{"formula": "the reaction cyclo[C(CH2)CHCHCHCH]* → cyclo[C(CH2)CCHCHCH]* + H* on Si-terminated PtSi(011) (axes b < a < c)", "xc": "optB88-vdW//rev-vdW-DF2", "remark": "not checked against measurements", "reaction energy for separately adsorbed reactants and products [eV]": 0.43}
{"formula": "m-ZrO2(001) on a-SiO2", "case": "mean line of the regular O atoms inside the amorphous SiO2 in a stack", "xc": "HSE06 ΔSCF", "remark": "one small model of the interface; includes this model's interface dipole", "core-level O 1s binding energy (from the valence band maximum of monoclinic ZrO2, calibrated to one measured line) [eV]": 529.24}
{"formula": "aqueous cleavage of the In-O bond of In(OH)2(H2O)-OGa(OH)2(H2O) (a cluster model of an oxide of In, Ga, Zn or Sn, such as IGZO or ITO) by HF with H3O⁺", "case": "3 further explicit waters, etchant at 1 mol/L, its parts already together, a path on which the metal first binds the new group", "xc": "ωB97M-V/SMD//B3LYP-D4", "remark": "this method missed its lab check; the change with temperature is unreliable; the metal has fewer neighbors than in many solids, so may react far more easily than its film; the metal may hold too few waters; ωB97M-V's barriers on metals are below measured ones; forms with a further bridge, which can be much lower, were left out", "ΔG‡ at 80 °C (maximum rise in G from the reactants or any prior minimum) [kJ mol⁻¹]": 57.8, "log10 of the pseudo-first-order Eyring rate constant per bond in s⁻¹ at 80 °C and 1 mol/L preassociated etchant": 4.3}
{"formula": "Au vacancy on Au-terminated fluorite AuAl2(100)", "case": "ideal cut, lowest-energy termination", "xc": "r2SCAN + transition-state theory with r2SCAN vibrations", "remark": "this method missed its lab check on pure metals' adatoms; its lowest form is 2 × Au vacancy plus Au on Al's site plus Al adatom; a lower path may exist; this ideal face wouldn't be stable in equilibrium", "log10 of the defect diffusivity in cm²/s at 300 °C": -10.8, "log10(δD_s / cm³ s⁻¹) at 100 °C, stoichiometric crystal": -21.6, "log10(δD_s / cm³ s⁻¹) at 300 °C, stoichiometric crystal": -16.9, "log10(δD_s / cm³ s⁻¹) at 400 °C, stoichiometric crystal": -15.6}
{"formula": "amorphous Si2N2O (1.7 NH2/nm², 3.4 OH/nm², 3.4 NH/nm²)", "case": "reaction O-H* + SiH3Me → O-SiH2Me* + H2 (SiH3Me = methylsilane), 1.18 nm² cell, gas at 10 Pa", "xc": "transition-state theory on optB88-vdW//r2SCAN+rVV10", "remark": "r2SCAN+rVV10 missed its lab check on sticking probabilities; its edge-sharing tetrahedra may be unusually reactive; one patch of a glass that a learned potential made; the slab has a lower form", "Arrhenius activation energy of the reaction from the adsorbed state at 250 °C [eV]": 1.28, "log10 of the rate constant from the adsorbed state in s⁻¹ at 250 °C": -1.0, "log kb (base 10, backward reaction, s⁻¹) at 250 °C": -7.8, "decadic logarithm of the reaction probability per incident molecule at 250 °C": -12.5}
{"formula": "isolated system of one neutral sulfur atom and one neutral palladium atom", "case": "lowest electronic state found, head-on collision, by centre-of-mass energy", "xc": "scalar-relativistic ωB97M-V", "remark": "not checked against measurements", "closest-approach distance at 1000 eV [Å]": 0.551, "closest-approach distance at 3000 eV [Å]": 0.377}
{"formula": "V_O defect in amorphous InGaZnO4", "case": "168-atom sample no. 8", "xc": "HSE06 hybrid DFT", "remark": "a learned potential made the glass; not checked against measurements; corrected for the glass's own relaxation; a lower path may be missing", "Em (long-range, from the deepest site), q = +2 [eV]": 1.52}
{"formula": "amorphous mixed oxide of indium, gallium and zinc in the atomic proportions 3:2:1", "case": "O atom (bonded to 2 In and 1 Zn; 3.83 Å from the defect) at interstitial H (charge +1; as a hydroxyl; nearest metals Ga at 2.4 Å, Zn at 2.5 Å, Ga at 3.1 Å, In at 3.2 Å and Zn at 3.7 Å)", "xc": "HSE06 on r2SCAN geometries", "remark": "such values missed their lab check; a learned potential made the glass", "nuclear quadrupole coupling constant C_Q of ¹⁷O [MHz]": 6.36}
{"formula": "gaseous MoO2H⁻", "case": "triplet, anion of: hydridodioxomolybdenum", "xc": "B2GP-PLYP-D3(BJ)//ωB97X-D3(BJ)", "remark": "the singlet is spin-contaminated, so the true gap is probably about twice this", "electronic energy of the singlet state with respect to the triplet state [eV]": 0.22}
{"formula": "gaseous InF3(CO)⁻", "case": "doublet, anion of: carbonyltrifluoroindium", "xc": "ωB97X-D3(BJ)", "remark": "the ion is at best metastable", "zero-point energy [eV]": 0.289, "lowest harmonic wavenumber ν̃_min [cm⁻¹]": 46, "highest vibrational frequency in the harmonic approximation [cm⁻¹]": 1878}
{"formula": "5-atom Ru cluster on TiN(111), with a full layer of O in the places of the next N, and H on one O in three", "case": "lowest form found, unreacted with the surface", "xc": "r2SCAN+rVV10", "remark": "this method missed its lab check; rests on an intact structure that is metastable against reacting with the surface; an idealized termination", "cluster binding energy per atom vs. separated adatoms on the surface (positive = bound) [eV]": 1.84, "dissociation energy for loss of one atom as an isolated adatom [eV]": 2.88, "E_form per atom (vs. bulk metal) [eV]": 3.12, "Eb/n relative to isolated gas-phase atoms (positive = bound) [eV]": 3.55, "reaction energy for dissociation into adsorbed fragments of 3 and 2 atoms [eV]": 3.47}
{"formula": "amorphous SiO2 with 4.1 OH per nm²", "case": "reaction O-H* + HfCp2Cl2 → O-Hf(C5H5)2Cl* + HCl (HfCp2Cl2 = dichlorobis(cyclopentadienyl)hafnium) at a full inhibitor layer of acetic acid (bound by AcOH + OH* → C2H3O2* + H2O; 3.4 per nm²), less one molecule per cell,, 1.45 nm² cell, gas at 10 Pa", "xc": "transition-state theory on rev-vdW-DF2//r2SCAN+rVV10", "remark": "not checked against measurements; an unconfirmed saddle; one patch of a glass that a learned potential made; the slab has a lower form; with estimated vibrations", "Arrhenius activation energy of the reaction from the adsorbed state at 250 °C [eV]": 0.92, "log10 of the rate constant from the adsorbed state in s⁻¹ at 250 °C": 2.5, "log kb (base 10, backward reaction, s⁻¹) at 250 °C": 12.4, "decadic logarithm of the reaction probability per incident molecule at 250 °C": -7.7}
{"formula": "gas-phase reaction Hf(OiPr)4 + HF → HfF(OiPr)3 + iPrOH", "xc": "ωB97M(2)//PBE0-D3(BJ)", "remark": "not checked against measurements; the saddle lies below the separated products; the reactants first form a complex; the barrier from the reactants' complex may be much higher", "apparent enthalpy barrier of the single step at 298 K, relative to infinitely separated reactants [kJ mol⁻¹]": -43.2}
{"formula": "Al", "sg": "Fm-3m", "case": "Os substituting for Al at the (111) coherent twin boundary", "xc": "r2SCAN (VASP)", "relaxation volume Ω_rel in the bulk-like region distant from the fault [Å^3]": -7.4}
{"formula": "aqueous HO2⁻ etch step that breaks the Ga-N bond of the GaN model cluster Ga(OH)2(H2O)-NHGa(OH)2(H2O) but not the etchant's O-O bond", "case": "3 further explicit waters, etchant at 1 mol/L, a path on which the metal first binds the new group", "xc": "r2SCAN-D4/SMD//B3LYP-D4", "remark": "this method missed its lab check; the metal has fewer neighbors than in many solids, so may react far more easily than its film; the metal may hold too few waters; ωB97M-V's barriers on metals are below measured ones; forms with a further bridge, which can be much lower, were left out", "ΔG‡ at 25 °C (maximum rise in G from the reactants or any prior minimum) [kJ mol⁻¹]": 65.9, "log10 of the reaction rate per bond in 1/s from the Eyring equation at 25 °C with 1 M etchant": 1.2}
{"formula": "hydroxylated α-Al2O3(0001), with 15.3 bridging OH per nm²", "case": "C atom (bonded to 3 H and Al) of intact adsorbed AlMeCl2, coverage 0.73 per nm²", "xc": "HSE06 ΔSCF on r2SCAN+rVV10 geometries", "remark": "not checked against measurements", "core-level C 1s binding-energy shift (relative to C bonded to 3 H and Al in gaseous AlMeCl2) [eV]": -2.63}
{"formula": "MgO", "case": "sodium at the magnesium position, charge -1, no free-carrier scattering, 1e20 defects/cm³", "xc": "r2SCAN + T-matrix and Boltzmann transport", "remark": "this method missed its lab check on dopants that give free carriers", "κ_lat at 300 K with the defects modeled as pure mass disorder [W m-1 K-1]": 53.7}
{"formula": "formation of NH2* and HCl* from NH3* and Cl* on the Si-terminated (011) facet of IrSi (unit cell with b < a < c)", "xc": "r2SCAN+rVV10//rev-vdW-DF2", "remark": "the same calculation in rev-vdW-DF2 missed its lab check", "transition-state energy relative to the separately adsorbed reactants [eV]": 1.61}
{"formula": "reaction Ti(CH3NCH2)(N(CH3)2)* → Ti(N(CH3)2)* + CH3NCH2* on Si-terminated C49-TiSi2(021) (axes a < c < b)", "xc": "r2SCAN+rVV10//rev-vdW-DF2", "remark": "this method puts whole depositions too far uphill", "reaction energy for separately adsorbed reactants and products [eV]": 0.08}
{"formula": "O2 on the (110) surface of tungsten", "xc": "RPBE//rev-vdW-DF2", "remark": "the same calculation in rev-vdW-DF2 missed its lab check; some starts fell apart, so it may be short-lived", "E_ads (negative if bound) [eV]": -1.17, "reaction energy of formation from gaseous H2O and gaseous H2 [eV]": 3.55}
{"formula": "amorphous oxide of In and Ga in the atomic ratio 1:1", "case": "In atom (bonded to 6 O at 2.07 to 2.22 Å), defect-free, quenched sample 3", "xc": "r2SCAN meta-GGA", "remark": "such values missed their lab check, which had only other elements; a learned potential made the glass", "¹¹⁵In quadrupole coupling C_Q (eQV_zz/h) [MHz]": 161, "EFG asymmetry parameter η": 0.68}
{"formula": "amorphous Si3N4 with 4.3 NH2 and 4.3 NH per 100 Å² of surface", "case": "reaction PH3 → PH2* + H* (with the H going to the surface's N, opening one of the surface's Si-N bonds), 1.16 nm² cell", "xc": "optB88-vdW//r2SCAN+rVV10", "remark": "r2SCAN+rVV10 missed its lab check on barriers; an unconfirmed saddle; its edge-sharing tetrahedra may be unusually reactive; one patch of a glass that a learned potential made; the saddle may be that of another motion; the slab has a lower form", "barrier height measured from the adsorbed state [eV]": 1.10, "transition-state energy relative to the separated reactants [eV]": 0.71}
{"formula": "substrate-free HfO2 film with a thickness of 3 cation layers, cut parallel to the (101) plane of the polar Pca21 crystal", "case": "polar axis c, bare, faces named by its polarization as cut", "xc": "r2SCAN on r2SCAN+rVV10 geometries", "remark": "not checked against measurements", "parent-crystal ΔE vs. bulk monoclinic (P21/c) [meV per cation]": 61.7}
{"formula": "Ga2O3", "sg": "C2/m", "case": "β-gallia-type structure, axes b < c < a, β = 104°, in shear on (100) along [001], other stresses relaxed", "xc": "r2SCAN meta-GGA", "length of the most stretched Ga–O bond at 0% shear strain [Å]": 2.016, "length of the most stretched Ga–O bond at 1.4% shear strain [Å]": 2.016, "length of the most stretched Ga–O bond at 3.5% shear strain [Å]": 2.017, "length of the most stretched Ga–O bond at 7% shear strain [Å]": 2.023, "length of the most stretched Ga–O bond at 10.5% shear strain [Å]": 2.038, "length of the most stretched Ga–O bond at 14% shear strain [Å]": 2.064}